DFT results

* Na6H2ClF3 (space group Cm): PBEsol bulk elastic modulus 32 GPa
* In5P3As2 (space group C2): PET-OMat-S (machine-learned potential) bulk elastic modulus 53 GPa
* KPtO6I (space group P312): PBEsol bulk elastic modulus 58 GPa
* PdCu2Ag (space group P4/mmm): EAM (force field) bulk elastic modulus 133 GPa
* LaAgAuGa2 (space group P4/nmm): HSE06 bulk elastic modulus 83 GPa
* Co3Ga2In2 (space group R-3m): PET-OMat-S (machine-learned potential) bulk elastic modulus 116 GPa
* C8O4S2 (space group Pnnm): rVV10 bulk elastic modulus 15 GPa
* BaZrO3 (space group R-3): PBEsol bulk elastic modulus 106 GPa